First-principles data

monoclinic AlAsGa3P2Sb (Cm, #8) / B3LYP (remark: doubtful: it includes the strain energy of another functional's geometry) / energy relative to the composition-weighted average of Ga3AlAs3Sb and Ga3AlP3Sb in their R3m forms: 1.314 meV per atom